According to DFT-PBE, Ga₄Pt₃LiCs (P4/mmm, no. 123) has a ΔH_f of -0.49 eV per atom.
At the DFT (r2SCAN) level, Pt₂KP₂ (C2/m, no. 12) shows a ΔH_f of -0.63 eV per atom.
At the r2SCAN+rVV10 level, tetragonal PbTiO3 (P4mm) shows a ΔH_f of -2.60 eV per atom. Experimentally, it has a formation enthalpy of -1145.2 kJ/mol (tetragonal, 298 K).
According to r2SCAN+rVV10, CsMgP (P4/nmm) has a ΔH_f of -0.81 eV per atom.
At the DFT (r2SCAN) level, ZnHfPN (R-3m, no. 166) shows a ΔH_f of -1.08 eV per atom.
At the DFT (r2SCAN) level, Pd₆EuLa (P4/mmm, no. 123) shows a ΔH_f of -0.70 eV per atom.
At the DFT (r2SCAN) level, Na₃BO₃ (P6₃/m, no. 176) shows a ΔH_f of -2.11 eV per atom.
At the r2SCAN+rVV10 level, Sc₂CuPTe₂ (R3m, no. 160) shows a ΔH_f of -1.11 eV per atom.